Simulation summary

compound & symmetry & system & functional & remark & result \\
\hline
Ti$_{2}$CuZn & I4/mmm, no. 139 & - & r2SCAN & - & density of states within about 0.2 eV of the Fermi level 1.220 states/eV per atom; mean Fermi velocity 3.377 10⁵ m/s; Drude plasma energy (mean over directions) 5.574 eV; Drude plasma energy (in the basal plane) 6.034 eV; Drude plasma energy (along c) 4.518 eV; resistivity times mean free path, ρλ (mean over directions) 6.444 10⁻¹⁶ Ω m² \\
CrMn$_{2}$Ru & Fm$\bar{3}$m, no. 225 & on the lattice of CrMn2Ni & r²SCAN+rVV10 & doubtful: a control may not isolate what it is meant to, or may not be quite as described & density of states within about 0.2 eV of the Fermi level 1.608 states/eV per atom; mean Fermi velocity 2.873 10⁵ m/s; spin polarisation near the Fermi level -18.49 %; largest spin moment on one atom 3.158 μB \\
Pd$_{3}$Bi & Pmmn, no. 59 & on the lattice of Pd3Sn & BLYP & - & density of states within about 0.2 eV of the Fermi level 0.537 states/eV per atom \\
TaV$_{2}$Mo$_{5}$ & I4/mmm, no. 139 & - & rMS-RPBEl & - & density of states within about 0.2 eV of the Fermi level 0.543 states/eV per atom \\
CdO (cadmium(II) oxide) & Fm$\bar{3}$m, no. 225 & -1.6% uniaxial strain along [001] & PBEsol & - & density of states within about 0.2 eV of the Fermi level 0.188 states/eV per atom; mean Fermi velocity 2.303 10⁵ m/s; energy relative to the unstrained cell 1.500 meV/atom; uniaxial stress, positive in tension -2.362 GPa \\
WCr$_{2}$ & Fd$\bar{3}$m, no. 227 & - & SCAN+rVV10 & - & density of states within about 0.2 eV of the Fermi level 1.278 states/eV per atom \\
Nb$_{4}$AlSnC$_{2}$ & P$\bar{6}$m2, no. 187 & - & HSE06 & - & density of states within about 0.2 eV of the Fermi level 0.367 states/eV per atom \\
BaCdCu & P$\bar{6}$m2, no. 187 & - & LDA (VWN) & - & density of states within about 0.2 eV of the Fermi level 0.660 states/eV per atom; mean Fermi velocity 5.397 10⁵ m/s \\